Computed values

## TaNbW6 (space group P4/mmm), +3% biaxial strain in the (001) plane
r2SCAN meta-GGA results
remark: doubtful: the k-mesh, or the interpolation on it, may be too coarse
N(E) within ~0.2 eV of EF: 0.380 states/eV per atom